First-principles data

* amorphous InZnO_x (In/Zn = 2/1), In atom (bonded to 5 O at 2.02 to 2.47 Å), defect-free, quenched sample 5: HSE06 on r2SCAN geometries (remark: such values missed their lab check, which had only other elements; a learned potential made the glass) C_Q(¹¹⁵In) -466 MHz
* a-In–Ga–Zn–O with cation ratio In:Ga:Zn = 2:1:1, In atom (bonded to 6 O; 3.70 Å from the defect) at interstitial H (charge -1; as H on metal; nearest metals In at 1.8 Å, In at 2.7 Å, Zn at 2.8 Å, Zn at 2.9 Å and Zn at 3.5 Å): HSE06 on r2SCAN geometries (remark: such values missed their lab check, which had only other elements; a learned potential made the glass; usually not the lowest form at this charge) C_Q(¹¹⁵In) -50 MHz
* a-In–Ga–Zn–O with cation ratio In:Ga:Zn = 10:1:1, In atom (with a share of the trapped electrons; neighbours O at 2.06, 2.15, 2.30 and 2.40 Å; H at 1.75 Å; nearest metal Ga at 3.24 Å; 1.75 Å from the defect) at an O vacancy with one H 2.7 Å away (charge -1; as H on metal; the missing O was bonded to 3 In; the metals nearest to the vacant site are Ga at 1.6 Å, In at 2.1 Å, In at 2.1 Å, In at 2.2 Å and In at 3.9 Å): LAK on r2SCAN geometries (remark: such values missed their lab check, which had only other elements; a learned potential made the glass; it may ionize in a larger cell; metals trap two of the electrons, and in HSE06 such forms are almost never as stable as charge +1) C_Q(¹¹⁵In) -473 MHz, quadrupolar asymmetry parameter ηQ 0.31
* amorphous In-Zn oxide (In:Zn = 1:1), In atom (bonded to 6 O; 3.73 Å from the defect) at an O vacancy with one H 2.2 Å away (charge -1; as H on metal; the missing O was bonded to 2 In and 1 Zn; the metals nearest to the vacant site are In at 1.6 Å, In at 1.8 Å, Zn at 2.3 Å, In at 3.2 Å and In at 3.3 Å): LAK on r2SCAN geometries (remark: such values missed their lab check, which had only other elements; a learned potential made the glass; the structure isn't a minimum in HSE06; it may ionize in a larger cell; metals trap two of the electrons, and in HSE06 such forms are almost never as stable as charge +1) C_Q(¹¹⁵In) 236 MHz
* a-In–Ga–Zn–O with cation ratio In:Ga:Zn = 3:2:1, In atom (bonded to 6 O at 2.04 to 2.31 Å), defect-free, quenched sample 4: HSE06 on r2SCAN geometries (remark: such values missed their lab check, which had only other elements; a learned potential made the glass) C_Q(¹¹⁵In) 112 MHz
* a-In–Ga–Zn–O with cation ratio In:Ga:Zn = 3:1:1, In atom (bonded to 5 O; 3.56 Å from the defect) at an O vacancy holding two H (charge 0; as two H on metals; the missing O was bonded to 1 In and 2 Ga; nearest metals Ga at 2.0 Å, Ga at 2.2 Å, In at 2.7 Å, In at 3.4 Å and In at 3.6 Å): HSE06 on r2SCAN geometries (remark: such values missed their lab check, which had only other elements; a learned potential made the glass; the sign means little, as η is near 1) C_Q(¹¹⁵In) -178 MHz
* a-In–Ga–Zn–O with cation ratio In:Ga:Zn = 2:3:1, In atom (with a share of the trapped electrons; neighbours O at 2.12, 2.22, 2.30 and 2.40 Å; nearest metal Ga at 2.75 Å; 1.8 Å from the defect) at an O vacancy (charge 0; the missing O was bonded to 1 In, 1 Ga and 1 Zn; nearest metals In at 1.8 Å, Ga at 2.0 Å, Zn at 2.2 Å, In at 3.3 Å and In at 3.5 Å): HSE06 on r2SCAN geometries (remark: such values missed their lab check, which had only other elements; a learned potential made the glass; includes a lasting rearrangement of the glass) C_Q(¹¹⁵In) -365 MHz, quadrupolar asymmetry parameter ηQ 0.34
* amorphous InGaO_x (In/Ga = 2/1), In atom (bonded to 6 O; 2.63 Å from the defect) at interstitial H (charge +1; as a hydroxyl; nearest metals Ga at 2.4 Å, In at 2.6 Å, Ga at 2.7 Å, In at 2.7 Å and Ga at 2.8 Å): HSE06 on r2SCAN geometries (remark: such values missed their lab check, which had only other elements; a learned potential made the glass) C_Q(¹¹⁵In) 186 MHz
* In2O3 in the amorphous phase, In atom (bonded to 6 O at 2.13 to 2.32 Å), defect-free, quenched sample 6: HSE06 on r2SCAN geometries (remark: such values missed their lab check, which had only other elements; a learned potential made the glass) C_Q(¹¹⁵In) 103 MHz
* a-In–Ga–Zn–O with cation ratio In:Ga:Zn = 4:1:1, In atom (bonded to 5 O; 3.06 Å from the defect) at interstitial H (charge -1; as a hydroxyl; nearest metals Ga at 2.4 Å, In at 2.7 Å, In at 2.7 Å, In at 2.9 Å and In at 3.1 Å): LAK on r2SCAN geometries (remark: such values missed their lab check, which had only other elements; a learned potential made the glass; metals trap two of the electrons, and in HSE06 such forms are almost never as stable as charge +1; includes a lasting rearrangement of the glass) C_Q(¹¹⁵In) -228 MHz
* a-In–Ga–Zn–O with cation ratio In:Ga:Zn = 3:1:2, In atom (with a share of the trapped electrons; neighbours O at 2.16, 2.30, 2.44, 2.47 and 2.56 Å; nearest metal Zn at 2.69 Å; 1.86 Å from the defect) at an O vacancy holding one H (charge -1; as H on metal; the missing O was bonded to 1 In and 2 Zn; nearest metals Zn at 1.8 Å, In at 1.9 Å, Zn at 1.9 Å, In at 3.1 Å and Ga at 3.5 Å): LAK on r2SCAN geometries (remark: such values missed their lab check, which had only other elements; a learned potential made the glass; it may ionize in a larger cell; metals trap two of the electrons, and in HSE06 such forms are almost never as stable as charge +1) C_Q(¹¹⁵In) -431 MHz, quadrupolar asymmetry parameter ηQ 0.21
* a-InGaZnO4 (low density, 4.75 g/cc), In atom (with a share of the trapped electrons; neighbours O at 2.11, 2.15, 2.15 and 2.17 Å; nearest metal Ga at 3.03 Å; 2.01 Å from the defect) at an O vacancy (charge 0; the missing O was bonded to 2 In and 1 Ga; nearest metals Ga at 1.4 Å, In at 2.0 Å, In at 2.0 Å, Ga at 3.1 Å and Zn at 3.1 Å): HSE06 on r2SCAN geometries (remark: such values missed their lab check, which had only other elements; a learned potential made the glass) C_Q(¹¹⁵In) 275 MHz, quadrupolar asymmetry parameter ηQ 0.31
* amorphous InGaO_x (In/Ga = 1/1), In atom (bonded to 5 O; 3.45 Å from the defect) at an O vacancy (charge 0; the missing O was bonded to 3 Ga; nearest metals Ga at 1.4 Å, Ga at 1.9 Å, Ga at 2.3 Å, In at 3.4 Å and Ga at 3.7 Å): HSE06 on r2SCAN geometries (remark: such values missed their lab check, which had only other elements; a learned potential made the glass) C_Q(¹¹⁵In) -155 MHz
* amorphous In-Ga-Zn oxide (In:Ga:Zn = 1:4:1), In atom (with a share of the trapped electrons; neighbours O at 2.08, 2.12, 2.18, 2.54 and 2.60 Å; nearest metal Ga at 3.01 Å; 1.94 Å from the defect) at an O vacancy (charge 0; the missing O was bonded to 1 In and 2 Ga; nearest metals Ga at 1.3 Å, In at 1.9 Å, Ga at 2.0 Å, Zn at 3.3 Å and Ga at 3.4 Å): r2SCAN (remark: such values missed their lab check, which had only other elements; a learned potential made the glass) C_Q(¹¹⁵In) -158 MHz, quadrupolar asymmetry parameter ηQ 0.85
* amorphous In-Ga oxide (In:Ga = 3:1), In atom (bonded to 6 O; 3.51 Å from the defect) at an O vacancy holding two H (charge 0; as two H on metals; the missing O was bonded to 2 In and 2 Ga; nearest metals Ga at 1.8 Å, In at 2.3 Å, Ga at 2.5 Å, In at 2.6 Å and Ga at 3.5 Å): HSE06 on r2SCAN geometries (remark: such values missed their lab check, which had only other elements; a learned potential made the glass) C_Q(¹¹⁵In) -86 MHz
* a-In–Ga–Zn–O with cation ratio In:Ga:Zn = 2:1:3, In atom (bonded to 5 O; 2.58 Å from the defect) at an O vacancy (charge +2; the missing O was bonded to 2 In and 2 Zn; nearest metals Zn at 1.8 Å, In at 2.6 Å, Zn at 2.6 Å, In at 2.7 Å and In at 3.4 Å): HSE06 on r2SCAN geometries (remark: such values missed their lab check, which had only other elements; a learned potential made the glass; includes a lasting rearrangement of the glass) C_Q(¹¹⁵In) 296 MHz
* amorphous InZnO_x (In/Zn = 5/1), In atom (bonded to 6 O at 2.07 to 2.31 Å), defect-free, quenched sample 3: HSE06 on r2SCAN geometries (remark: such values missed their lab check, which had only other elements; a learned potential made the glass) C_Q(¹¹⁵In) -253 MHz
* a-In–Ga–Zn–O with cation ratio In:Ga:Zn = 5:1:6, In atom (bonded to 5 O; 2.58 Å from the defect) at interstitial H (charge -1; as H on metal; nearest metals Zn at 1.6 Å, In at 2.6 Å, Zn at 2.7 Å, Ga at 3.1 Å and Zn at 3.1 Å): HSE06 on r2SCAN geometries (remark: such values missed their lab check, which had only other elements; a learned potential made the glass; usually not the lowest form at this charge; includes a lasting rearrangement of the glass) C_Q(¹¹⁵In) 149 MHz
* amorphous InGaO_x (In/Ga = 1/2), In atom (bonded to 6 O; 3.66 Å from the defect) at an O vacancy holding two H (charge 0; as two H on metals; the missing O was bonded to 2 In and 1 Ga; nearest metals Ga at 1.9 Å, Ga at 2.7 Å, In at 2.9 Å, Ga at 3.2 Å and In at 3.3 Å): LAK on r2SCAN geometries (remark: such values missed their lab check, which had only other elements; a learned potential made the glass) C_Q(¹¹⁵In) 186 MHz
* amorphous InZnO_x (In/Zn = 1/5), In atom (with a share of the trapped electrons; neighbours O at 2.12, 2.15 and 2.20 Å; nearest metal Zn at 2.73 Å; 4.56 Å from the defect) at interstitial H (charge -1; as a hydroxyl; nearest metals Zn at 2.4 Å, Zn at 2.6 Å, Zn at 2.7 Å, Zn at 2.9 Å and Zn at 3.0 Å): HSE06 on r2SCAN geometries (remark: such values missed their lab check, which had only other elements; a learned potential made the glass; it may ionize in a larger cell; metals trap two of the electrons, and in HSE06 such forms are almost never as stable as charge +1) C_Q(¹¹⁵In) -258 MHz, quadrupolar asymmetry parameter ηQ 0.57
* amorphous In-Zn oxide (In:Zn = 1:2), In atom (bonded to 6 O at 2.11 to 2.40 Å), defect-free, quenched sample 4: HSE06 on r2SCAN geometries (remark: such values missed their lab check, which had only other elements; a learned potential made the glass) C_Q(¹¹⁵In) -200 MHz